Simulation summary

| Compound | Case | Functional | Remark | Result |
|---|---|---|---|---|
| perovskite SrHfO3 with 1 La and 1 K for Sr per 8 formula units | lowest arrangement found, stress-free, space group Pm | PBEsol | not checked against measurements | lowest Γ-point optical phonon frequency (40-atom cell, no LO-TO splitting) 64 1/cm; frequency of the hardest optical Γ mode in the 40-atom cell with no LO-TO correction 811 1/cm |
| LaLuO3 perovskite | (110) film at 0% biaxial strain, space group P-1 | PBEsol | not checked against measurements | lowest Γ-point optical phonon frequency (20-atom cell, no LO-TO splitting) 76 1/cm; frequency of the hardest optical Γ mode in the 20-atom cell with no LO-TO correction 640 1/cm |